{"compound": "Y2TaN3O", "space_group": "No. 71", "system": "at 10 gigapascals", "method": "HSE06", "calculated smallest direct gap [eV]": 1.104}
{"compound": "Ge4STe3", "space_group": "R3m", "method": "HSE06", "calculated smallest direct gap [eV]": 0.425}
{"compound": "wurtzite beryllia", "system": "+5.4% shear, axes [11-20] and [1-100]", "measured": "unstrained BeO (P63mc): band gap 10.6 eV", "method": "DSH", "calculated smallest direct gap [eV]": 11.34}
{"compound": "C8H6Se2", "space_group": "No. 14", "system": "keeping the C8H6S2 lattice", "method": "HSE06+D3(BJ)", "calculated smallest direct gap [eV]": 3.203}